Simulation summary

Fe4Co4Pt [Imm2]
functional: EAM (force field)
elastic Debye temperature: 271.3 K

tetragonal Zr$_2$Rh$_2$SbAs [P$\bar{4}$m2]
functional: DFT (PBEsol)
elastic Debye temperature: 349.2 K

La3Pt3Ge [P-1]
functional: DFT (PBEsol)
remark: doubtful: it relaxed to a cell whose proportions differ from the given one's by over 8%
elastic Debye temperature: 166.8 K

monoclinic Sr$_2$Cu$_2$Zn [C2/m]
functional: DFT (PBEsol)
elastic Debye temperature: 214.0 K

W2CoNi2Si4 [Imm2]
functional: DFT (PBEsol)
elastic Debye temperature: 404.1 K

orthorhombic Ti$_3$Ru$_4$Al [Pmmm]
functional: DFT (PBEsol)
elastic Debye temperature: 499.9 K

monoclinic Sc$_6$TeS$_4$ [C2/m]
functional: PET-OMat-S (machine-learned potential)
elastic Debye temperature: 393.9 K

YSc2Te4 [C2/m]
functional: DFT (PBEsol)
elastic Debye temperature: 226.1 K

tetragonal Cs$_2$MgBr$_2$Cl$_2$ [I4/mmm]
functional: DFT-LDA
elastic Debye temperature: 160.4 K
energy of mixing from Cs2MgCl4 and Cs2MgBr4 in the I4/mmm structure: -19.92 meV/atom

trigonal Rb$_2$KTaNb$_2$O$_9$ [P3m1]
functional: DFT (PBEsol)
elastic Debye temperature: 342.8 K

NbRhNi2 [Pmmn]
functional: DFT (PBEsol)
elastic Debye temperature: 446.5 K

orthorhombic H$_4$Hg$_2$N$_2$BrCl [Pmm2]
functional: HSE06+D3
elastic Debye temperature: 174.9 K